Calculated properties

RbTl$_2$LaCl$_6$ (R3, #146); r2SCAN+rVV10 shifted to the HSE06 gap; n$_{⊥c}$ (λ = 589 nm) 1.81; real part of the refractive index for E ∥ c at 589 nm 1.79
Rb$_4$Zr$_3$Te$_{16}$ (C2/c, #15); r2SCAN+rVV10 shifted to the HSE06 gap; n at 589 nm along the indicatrix axis 21° from the crystallographic c axis 3.42; refractive index at 589 nm for light polarized along b 4.05; real part of the refractive index at 589 nm with the electric field 34° off the a axis 4.70
SrSnOSe (Pnma, #62); r2SCAN+rVV10 shifted to the HSE06 gap; RI at 589 nm (along a) 2.76; refractive index at 589 nm for light polarized along b 3.07; real part of the refractive index for E ∥ c at 589 nm 2.77
Rb2CeCu3F12 (Cm); r2SCAN shifted to the HSE06 gap; n at 589 nm along the indicatrix axis 45° from the crystallographic c axis 1.59; refractive index at 589 nm for light polarized along b 1.62; real part of the refractive index at 589 nm with the electric field 12° off the a axis 1.63
CdGa2Se3S (P1); r2SCAN+rVV10 shifted to the HSE06 gap; n at 589 nm along the indicatrix axis 24° from the crystallographic c axis 2.66; real part of the refractive index at 589 nm with the electric field 28° off the a axis 2.69; refractive index for 589 nm light polarised at an angle of 43° to the b-axis 2.70
RaLa$_2$FeS$_5$ (I4/mcm, #140); r2SCAN shifted to the HSE06 gap; n$_{⊥c}$ (λ = 589 nm) 2.57; real part of the refractive index for E ∥ c at 589 nm 0.57
Zn$_2$FeAl$_3$O$_8$ (R$\bar{3}$m, #166); r2SCAN+U shifted to the HSE06 gap; n$_{⊥c}$ (λ = 589 nm) 1.87; real part of the refractive index for E ∥ c at 589 nm 1.94
Na3PaS4 (Cmmm); r2SCAN shifted to the HSE06 gap; RI at 589 nm (along a) 2.16; refractive index at 589 nm for light polarized along b 2.45; real part of the refractive index for E ∥ c at 589 nm 2.38
Tl$_2$HgSiTe$_4$ (I$\bar{4}$2m, #121); r2SCAN+rVV10 shifted to the HSE06 gap; n$_{⊥c}$ (λ = 589 nm) 3.57; real part of the refractive index for E ∥ c at 589 nm 4.92
SrCu4S3 (Cmcm); r2SCAN shifted to the HSE06 gap; RI at 589 nm (along a) 3.23; refractive index at 589 nm for light polarized along b 3.17; real part of the refractive index for E ∥ c at 589 nm 3.01
NaFeI4 (I-4); r2SCAN+U+rVV10 shifted to the HSE06 gap; n$_{⊥c}$ (λ = 589 nm) 2.31; real part of the refractive index for E ∥ c at 589 nm 2.26
IrSeCl (P3m1, #156); r2SCAN shifted to the HSE06 gap + SOC; n$_{⊥c}$ (λ = 589 nm) 3.41; real part of the refractive index for E ∥ c at 589 nm 2.82
Rb$_2$LaNb$_2$O$_7$Cl (P4/mmm, #123); r2SCAN shifted to the HSE06 gap; n$_{⊥c}$ (λ = 589 nm) 1.97; real part of the refractive index for E ∥ c at 589 nm 2.00
Cs$_3$Tl$_3$CaCl$_8$ (R$\bar{3}$m, #166); r2SCAN+rVV10 shifted to the HSE06 gap; n$_{⊥c}$ (λ = 589 nm) 1.76; real part of the refractive index for E ∥ c at 589 nm 1.75
AgRhF$_6$ (P$\bar{1}$, #2); r2SCAN shifted to the HSE06 gap; n at 589 nm along the indicatrix axis 14° from the crystallographic c axis 1.45; real part of the refractive index at 589 nm with the electric field 13° off the a axis 2.38; principal refractive index at 589 nm approximately along b* 2.17
Rb2HgSeBr6 (I4/mmm); r2SCAN+rVV10 shifted to the HSE06 gap; n$_{⊥c}$ (λ = 589 nm) 2.92; real part of the refractive index for E ∥ c at 589 nm 3.61